At the DFT-r2SCAN level, a Zn atom (bonded to 3 O and 1 H; to 4 O without the defect; 1.76 Å from the defect) at an O vacancy holding two H (charge 0; as two H on metals; the missing O was bonded to 1 In and 2 Zn; nearest metals Zn at 1.9 Å, In at 2.1 Å, Zn at 2.1 Å, Zn at 2.8 Å and Zn at 3.0 Å) in amorphous 5:1:6 indium-gallium-zinc oxide (remark: not checked against measurements; a learned potential made the glass; includes a lasting rearrangement of the glass; with the core hole its sign may differ) shows an initial-state Zn 1s binding-energy shift (relative to its element's mean in the defect-free film) of 0.79 eV and an initial-state Zn 1s binding-energy shift (relative to the same atom without the defect) of 0.70 eV.